Q: What does GGA-PBEsol give for Ru2Ni2GeSi [P4mm] (constrained to the Pt2Ni2GeSi lattice)?
A: The mean density of states in a window of roughly ±0.2 eV centred on EF is 1.165 states/eV per atom, the degree of spin polarisation around EF is -19.93 %, the largest local spin magnetic moment μ_spin is 0.636 μB, the unscreened plasma energy averaged over polarisation directions is 3.390 eV, the Drude plasma frequency for light polarized in the basal plane is 3.522 eV and the bare c-axis plasma frequency ωp,c is 3.110 eV.

Q: What does mBEEF give for VMo2TaS8 [Pmm2]?
A: The mean density of states in a window of roughly ±0.4 eV centred on EF is 0.462 states/eV per atom.